crystal & space group & system & functional & remark & minimum interatomic distance r_min for N-N pairs [Å] & d_min(N–Mo) [Å] & minimum interatomic distance r_min for Mo-Mo pairs [Å] \\
\hline
Mo2N (dimolybdenum nitride) & I41/amd & random vacancies on the Mo sublattice, 6.2 defects per 100 lattice sites, i.e. 9% of the Mo sublattice & DFT (PBEsol) & the perfect host distorts too; even the perfect host changes shape in PBEsol, so it may not keep this structure & 2.65 & 1.95 & 2.52 \\